First-principles data

Crystal, Symmetry, Theory, Mass that the first step gives off as Se [%]
potassium indium selenide (KInSe2), "R-3m, no. 166", r2SCAN+rVV10, 12.7
potassium copper titanium selenide (K2Cu2TiSe4), "P222, no. 16", r2SCAN meta-GGA, 17.7
potassium yttrium scandium selenide (K2YScSe4), "R-3m, no. 166", r2SCAN+rVV10, 19.9
lithium molybdenum selenide (Li2Mo3Se4), "R-3, no. 148", r2SCAN meta-GGA, 38.4